Calculated properties

compound & symmetry & system & method & defect formation enthalpy ΔH$_f$ [eV] \\
\hline
fluorite-type CoSi2 & Fm-3m & neutral Si interstitial, 24-atom cell, Co-rich & LDA & 2.95 \\